First-principles data

formula & symmetry & functional & energy of Ni²⁺'s ³T2 band [eV] & energy of Ni²⁺'s ³T1(F) band [eV] & energy of Ni²⁺'s ³T1(P) band [eV] \\
\hline
beta-Mg2P2O7 & C2/m & NEVPT2 & 0.806 & 1.41 & 3.08 \\